Simulation summary

We ran rMS-RPBEl on L21 Fe2MnGa (remark: not the ground state) and found that its calculated VBM–CBM gap is 0.00 eV.
When Cd2Hg2S3Te (Pc) is calculated with HISS, the average electron effective mass is 0.12 m₀.
We ran DFT-HSE06 on In5P2As3 (I-4m2) and found that its V/N is 27.3 Å3/atom.
We ran PET-OMat-S (machine-learned potential) on Ag3Rh (P63/mmc) and found that its formation energy is 0.20 eV atom⁻¹.
When antifluorite potassium monoxide is calculated with DFT-r2SCAN, the lowest q = 0 optical phonon frequency ν_opt (minus sign if imaginary) is 156.1 cm-1, the lattice thermal conductivity (κxx + κyy + κzz)/3 at room temperature is 3.920 W/m·K and the isotopically pure lattice thermal conductivity κ_pure at room temperature, averaged over x, y and z is 3.935 W/m·K.
We ran DD-r2SCANH on LaNaO2 (R-3m) (lattice parameters set to LaCuO2 values) and found that its calculated VBM–CBM gap is 3.83 eV.
We ran DFT-PBEsol on MgHfN2 (I-42d) and found that its formation energy is -1.34 eV atom⁻¹.
We ran PET-OMAD-S (machine-learned potential) on V4GaC2P (P-6m2) and found that its formation energy is -0.70 eV atom⁻¹.
When RhCu2Ga (P4/mmm) (uniaxially strained by +3% along [110]) is calculated with DFT-r2SCAN, the V/N is 12.8 Å3/atom.
When Y10PN (P2/m) is calculated with AM05, the density of states within about 0.4 eV of the Fermi energy is 1.179 states/eV per atom.
We ran DFT-r2SCAN on Ga2AlSbTe3 (Cm) (on the lattice of Ga2AlAsTe3) (remark: without LO-TO splitting) and found that its highest-frequency Γ mode without LO–TO splitting is 381 cm-1.
When InBSb2 (P-4m2) (+2% strain along [100], no Poisson relaxation) is calculated with PET-OMat-S (machine-learned potential), the lowest q = 0 optical phonon frequency ν_opt (minus sign if imaginary) is 30.16 cm-1.